Computed values

Formula & Symmetry & Case & Theory & Formation energy [eV] \\
\hline
SnPdLa & P6$_{3}$/mmc, No. 194 & $\mathrm{V_{Pd}}^{0}$ defect, Pd-rich & r²SCAN & 1.58 \\
Ti$_{7}$ZrBa$_{8}$O$_{24}$ & I4mm, No. 107 & $\mathrm{V_{O}}^{0}$ defect, O-rich & r²SCAN & 5.13 \\
InNi$_{2}$Nd & Pmma, No. 51 & $\mathrm{V_{Ni}}^{0}$ defect, Ni-rich & r²SCAN & 0.67 \\
GaZnPt & Pnma, No. 62 & $\mathrm{V_{Ga}}^{0}$ defect, Ga-rich & r²SCAN & 1.51 \\
Ti$_{4}$Ca$_{4}$O$_{11}$ & P1, No. 1 & $\mathrm{V_{O}}^{0}$ defect, O-rich & r2SCAN+U & 4.95 \\
ZnSiSb2 & I-42d & neutral Zn vacancy, Zn-rich & r2SCAN+rVV10 & 1.33 \\
Ba4Fe4O11 & P1 & neutral Fe vacancy, Fe-rich & r²SCAN & 3.48 \\
ruthenium dioxide & P4$_{2}$/mnm, No. 136 & $\mathrm{V_{O}}^{0}$ defect, O-rich & r²SCAN & 3.95 \\
In2ZrSe3 & P21/m & neutral Se vacancy, Se-rich & r2SCAN+rVV10 & 2.64 \\
BaAg4 & C2/m & neutral Ba vacancy, Ba-rich & r²SCAN & 3.23 \\
Zr5BN4 & Cmcm & neutral N vacancy, N-rich & r²SCAN & 3.38 \\
AuLaO & P4/nmm, No. 129 & $\mathrm{V_{O}}^{0}$ defect, O-rich & r²SCAN & 5.03 \\
Ru$_{2}$Ba$_{3}$LiO$_{9}$ & Cmcm, No. 63 & $\mathrm{V_{O}}^{0}$ defect, O-rich & r²SCAN & 1.91 \\
KCuPdSe5 & P21/m & neutral Cu vacancy, Cu-rich & r²SCAN & 0.91 \\
ordered Ga$_{0.5}$Al$_{0.5}$Sb & R3m, No. 160 & $\mathrm{V_{Ga}}^{0}$ defect, Ga-rich & r2SCAN+rVV10 & 2.65 \\
NaPd6Sn4 & P-6m2 & neutral Sn vacancy, Sn-rich & r²SCAN & 1.72 \\
AlInNb$_{4}$C$_{2}$ & P$\bar{6}$m2, No. 187 & $\mathrm{V_{C}}^{0}$ defect, C-rich & r²SCAN & 2.51 \\
TaCuRb$_{2}$Te$_{4}$ & Fddd, No. 70 & $\mathrm{V_{Te}}^{0}$ defect, Te-rich & r2SCAN+rVV10 & 3.08 \\
InCd$_{2}$AgSe$_{4}$ & I$\bar{4}$2m, No. 121 & $\mathrm{V_{Se}}^{0}$ defect, Se-rich & r2SCAN+rVV10 & 2.49 \\
BeCu$_{2}$SiTe$_{4}$ & I$\bar{4}$2m, No. 121 & $\mathrm{V_{Cu}}^{0}$ defect, Cu-rich & r2SCAN+rVV10 & -0.06 \\
HoTaN2 & Pnma & neutral N vacancy, N-rich & r²SCAN & 3.49 \\
Fe$_{7}$Si$_{4}$O$_{16}$ & P2$_{1}$/c, No. 14 & $\mathrm{V_{O}}^{0}$ defect, O-rich & r²SCAN & 4.29 \\
AgCuIn2Sn2S8 & Imm2 & neutral In vacancy, In-rich & r²SCAN & 4.50 \\
ordered Ta$_{0.5}$Nb$_{2.5}$C$_{2}$ & C2/m, No. 12 & $\mathrm{V_{C}}^{0}$ defect, C-rich & r²SCAN & 1.58 \\
VCaSiO$_{5}$ & P2$_{1}$/c, No. 14 & $\mathrm{Vac_{O}}^{0}$ defect, O-rich & r2SCAN+U & 3.63 \\
WCuBa$_{2}$O$_{6}$ & I4/mmm, No. 139 & $\mathrm{V_{O}}^{0}$ defect, O-rich & r²SCAN & 3.21 \\
Zr$_{2}$LuN$_{3}$ & P$\bar{3}$m1, No. 164 & $\mathrm{V_{N}}^{0}$ defect, N-rich & r²SCAN & 3.78 \\
Zr$_{4}$ScN$_{5}$ & I4/m, No. 87 & $\mathrm{V_{N}}^{0}$ defect, N-rich & r²SCAN & 3.76 \\
FeMnY$_{2}$O$_{6}$ & P2$_{1}$/c, No. 14 & $\mathrm{V_{Mn}}^{0}$ defect, Mn-rich & r2SCAN+U & 3.83 \\
Ag2 Be1 Ge1 Se4 & I-4, tetragonal & neutral vacant Se site (VSe), Se-rich conditions & r2SCAN+rVV10 & 1.87 \\
GdCa$_{2}$O$_{3}$ & P$\bar{3}$m1, No. 164 & $\mathrm{V_{O}}^{0}$ defect, O-rich & r²SCAN & 6.82 \\
Bi2SbTe3 & P-3m1 & neutral Sb vacancy, Sb-rich & r2SCAN+rVV10 & 1.84 \\